1. Co$_4$NiCu$_3$ (R$\bar{3}$m, #166): PBEsol+DMFT largest long-lived d-shell local moment in the paramagnetic state 0.970 Bohr magnetons, max. instantaneous d moment 1.646 Bohr magnetons, effective mass enhancement 2.540